sphalerite-type GaN with Zn and Zr occupying 4.17% and 4.17% of the cation sublattice, respectively, fully relaxed Ga₄₄Zn₂Zr₂N₄₈ supercell, one special quasi-random structure / r2SCAN+rVV10 (remark: not checked against measurements) / energy relative to the wurtzite phase: 25.5 meV per formula unit
amorphous SiO₂ film with Mo(110) top and bottom electrodes and 1.8 × 10¹⁴ cm⁻² of extra oxygen, model's 72 O atoms bonded to two Si in the amorphous SiO2 in a stack / PBEsol on r2SCAN geometries (remark: atoms' shifts narrowly missed their lab check; one small model of the interface; the stack has a lower, rebuilt form; the shift's zero is unsure by a few tenths of an eV) / mean initial-state O 1s binding-energy shift (relative to the mean line 3 to 5.5 Å from the metal in the amorphous SiO2): 0.03 eV / lowest initial-state O 1s binding-energy shift (relative to the mean line 3 to 5.5 Å from the metal in the amorphous SiO2): -0.41 eV / highest initial-state O 1s binding-energy shift (relative to the mean line 3 to 5.5 Å from the metal in the amorphous SiO2): 0.52 eV
gaseous Au(CNMe), name: (methyl isocyanide)gold / ωB97X-D3(BJ) / Hirshfeld charge on the Au atom: -0.16 e / Hirshfeld charge on the methyl isocyanide ligand: 0.16 e / Hirshfeld spin population on the Au atom: 0.90 / Hirshfeld spin population on the methyl isocyanide ligand: 0.10
InGaZnO₄ (amorphous, quench rate = 270 K/ps), Zn atom (bonded to 4 O; 3.67 Å from the defect) at an O vacancy holding one H (charge +1; as H on metal; the missing O was bonded to 2 In, 1 Ga and 1 Zn; nearest metals In at 2.0 Å, Zn at 2.2 Å, In at 2.8 Å, Ga at 3.3 Å and Ga at 3.5 Å) / HSE06 on r2SCAN geometries (remark: such values missed their lab check; a learned potential made the glass; includes a lasting rearrangement of the glass) / quadrupole coupling C_Q of ⁶⁷Zn: 18.3 MHz
gas-phase reaction Al(N(CH3)2)3 → AlH(N(CH3)2)2 + CH3NCH2 / ωB97M-V//PBE0-D3(BJ) (remark: this method missed its lab check on main-group barriers) / activation enthalpy at 298 K (one step): 181.4 kJ/mol
elementary step RuOF* → RuO* + F* on I-covered Ru(0001) with 5.9 preadsorbed I atoms per nm², periodic surface cell of 1.02 square nanometres / harmonic transition-state theory on rev-vdW-DF2 (remark: this method missed its lab check on clean surfaces' barriers; the barrier may be too low, as DFT didn't follow the whole path) / log10 of the forward rate constant in s⁻¹ (200 °C): 3.6 / log10 of the forward rate constant in s⁻¹ (300 °C): 5.0 / log10 of the forward rate constant in s⁻¹ (400 °C): 6.0 / log10 of the backward rate constant in s⁻¹ (300 °C, per site at unit coverages): 2.2
HfO₂ (amorphous, 6.7 surface F per nm²), reaction F* + aniline → NHPh* + HF, A = 1.19 nm², P = 10 Pa / transition-state theory on rev-vdW-DF2//r2SCAN+rVV10 (remark: this method missed its lab check on sticking probabilities; one patch of a glass that a learned potential made; the slab has a lower form) / log10 of the reverse rate constant in s⁻¹ (250 °C): 6.2 / log10 of the reaction probability per collision (250 °C): -14.2
Si2N2O [Cmc21], vacancy of Si, charge -3, spin 1/2, about C1 symmetry, nucleus: Si with 1 O at 1.63 Å and 3 N at 1.65 to 1.74 Å, 1.65 Å from the atom with the most spin / HSE06 (remark: the isotropic part lacks core polarization) / principal ²⁹Si hyperfine value (smallest in size): 27.1 MHz / principal ²⁹Si hyperfine value (middle in size): 31.8 MHz / principal ²⁹Si hyperfine value (largest in size): 32.8 MHz
YAG (Y3Al5O12) [Ia-3d], interstitial P / DD-RSH-CAM (remark: a lower state may be missing; the host's gap may be too wide; this method missed its lab check) / transition level above valence band (+3/+1): 5.40 eV / transition level below conduction band (+3/+1): 2.69 eV / transition level above valence band (+1/-1): 5.58 eV / transition level below conduction band (+1/-1): 2.51 eV
Janus 2H WSSe monolayer (no substrate) with substitutional Ta_W / HSE06 (remark: depends on the cell's size; such values missed their lab check) / transition level above valence band (+1/0): -0.21 eV / transition level below conduction band (+1/0): 2.45 eV / transition level relative to the vacuum level (+1/0): -6.03 eV
rhodium aluminide (RhAl) [Pm3̄m], suspended 0.58 nm diameter [100]-oriented nanowire, 6 atoms per unit cell, composition Al₃Rh₃ / PBEsol + non-self-consistent spin-orbit coupling on rescaled r2SCAN geometries / density of states at the Fermi level: 0.642 states/(eV atom)
surface reaction Mo(CH₂CHCH₂)(ads) + H(ads) → Mo(ads) + CH₃CHCH₂(ads) on Mo(111) / r2SCAN+rVV10//rev-vdW-DF2 (remark: the same calculation in rev-vdW-DF2 missed its lab check; the saddle is only one stage's, and another may be higher; DFT didn't follow the whole path; the saddle is mainly another motion than the bond's breaking) / activation barrier from the separately adsorbed reactants: 1.44 eV
a-SiO₂ with a surface OH coverage of 4.1 per nm², tricarbonyl(2,3-dimethylbutadiene)ruthenium adsorbed on a full inhibitor layer of (dimethylamino)trimethylsilane (bound by SiMe3(NMe2) + H* → SiC3H9* + C2H7N; 2.8 per nm²), less one molecule per cell,, A = 1.45 nm², P = 10 Pa / transition-state theory on optB88-vdW//r2SCAN+rVV10 (remark: not checked against measurements; one patch of a glass that a learned potential made; the slab has a lower form; with estimated vibrations) / log10 of the equilibrium fractional coverage by the intact molecule, ignoring reactions (250 °C): -7.1
the gas-phase dissociative electron attachment e⁻ + YCl2(SH) → YCl(SH)⁻ + Cl / r2SCAN-D4//ωB97X-D3(BJ) (remark: not checked against measurements) / thermochemical threshold energy at 0 K: 4.18 eV
zinc blende SiGe, Fe_Si, chemically ordered alloy, total spin moment of 5 μ_B in the -1 charge state and 4 μ_B in the -2 charge state / HISS (remark: such values missed their lab check) / vertical emission energy if radiative (electron capture at charge -1): 0.45 eV / vertical photoionization energy (electron release from charge -2): 0.51 eV / vertical emission energy if radiative (hole capture at charge -2): 0.84 eV / vertical photoionization energy (hole release from charge -1): 0.90 eV
[Co(OH)₂(H₂O)₄]⁺(aq)/[Co(OH)₂(H₂O)₄](aq) half-cell / r2SCAN-D4/SMD//B3LYP-D4 with no outer waters and a literature proton hydration energy (remark: the same calculation in ωB97M-V/SMD missed its lab check; the method's mean absolute error on like measurements is 0.26 V) / standard reduction potential vs SHE: 0.40 V